formula, space group, case, method, remark, result, experimental value
KCdP, P4/nmm, -, PET-OMat-S+D3(BJ) (machine-learned potential), without LO-TO splitting, highest zone-center phonon frequency 258 cm⁻¹, -
CsSbO2, C2/c, -, PET-OMAD-S (machine-learned potential), -, volume 24 Å³ per atom, -
HfZrSe3Te, P3m1, -, SCAN, -, computed band gap 0.0 eV, -
CsTl2BiF6, R3, -, GGA-PBEsol, doubtful: two programs disagree under PBEsol, volume 22 Å³ per atom, -
Nb6IrAl, Pm-3, cell parameters taken from W6IrAl, HSE, -, density of states within about 0.2 eV of the Fermi level 0.653 states/eV per atom, -
In3Ga5Se5S3, P3m1, at 1 GPa, HISS, -, computed smallest direct gap 2.009 eV, -
Li6YLuBi4, C2/m, -, GGA-PBEsol, -, bulk modulus 42 GPa, -
In2Ga2AsSb3, Pmm2, +2% biaxial strain in the (100) plane, SevenNet-0 (machine-learned potential), -, volume 32 Å³ per atom, -
SnGeSSe, Pmmn, at 1.5 GPa, DFT-LDA, -, computed band gap 0.0 eV, -
Li3Sc3Ag3Al2Ga, Imm2, "(001) in-plane biaxial strain of +1%, no out-of-plane cell relaxation", r²SCAN, -, computed band gap 0.0 eV, -
BaSrAuAs, F-43m, -, DFT-LDA, -, bulk modulus 50 GPa, -
Ti2WAl5, Pmmm, -, HSE12s, -, lowest optical phonon at the zone centre (negative if imaginary) 146.8 cm⁻¹, -
Y3LuNi4Sb4, P-43m, -, GGA-PBEsol, -, mean lattice thermal conductivity at 300 K 6.018 W/(m K); mean lattice thermal conductivity at 300 K with a single isotope of each element 6.099 W/(m K), -
SnSiO4, P63, -, r2SCAN+D3(BJ), -, mean electron effective mass 0.57 electron masses, -
Ga8Sb3As5, I-4m2, -, r²SCAN, -, mean lattice thermal conductivity at 300 K 22.54 W/(m K); lattice thermal conductivity across the c axis at 300 K 22.48 W/(m K); lattice thermal conductivity along the c axis at 300 K 22.66 W/(m K); mean lattice thermal conductivity at 300 K with a single isotope of each element 22.93 W/(m K), -
MgZn3O2S2, C2, -, HISS, -, hole mass (harmonic mean over directions) 0.859 m_e; shear modulus (Hill average) 39.54 GPa; Young's modulus (Hill average) 105.5 GPa; highest zone-centre vibration of the computed cell 522.8 cm⁻¹; energy of mixing from Zn2OS and Mg2OS in the I-42d structure -2.874 meV/atom; Poisson's ratio (Hill average) 0.335, -
TiHfGaAl, Pmmm, -, HSE, -, formation energy -0.4 eV per atom, -
BaMgO2, P3121, -, HSE06+BSE, -, refractive index at 589 nm with excitons 1.932, -
Si, P21/m, at 6 GPa, HSE, -, computed smallest direct gap 0.750 eV, Si (phase not stated) at ambient pressure: smallest direct gap 3.4 eV (4 K)
SrHfO3, Cmcm, -, MACE-MPA-0 (machine-learned potential), without LO-TO splitting, highest zone-center phonon frequency 718 cm⁻¹, -
LaOs2Al2B, P4/mmm, -, MACE-MPA-0 (machine-learned potential), -, shear modulus (Hill average) 84.90 GPa; Young's modulus (Hill average) 215.5 GPa; elastic constant C11 323.4 GPa; elastic constant C12 101.3 GPa; elastic constant C13 77.77 GPa; elastic constant C33 253.9 GPa, -
NiIn4Cu2, I4/mmm, -, SevenNet-0 (machine-learned potential), -, volume 19 Å³ per atom, -
MgZnHg4Se4Te2, Cm, at 4 GPa, PET-MAD-S 1.6 (machine-learned potential), -, volume 28 Å³ per atom, -
KRbMgZn2Se4, Cm, -, AM05, -, computed band gap 1.9 eV, -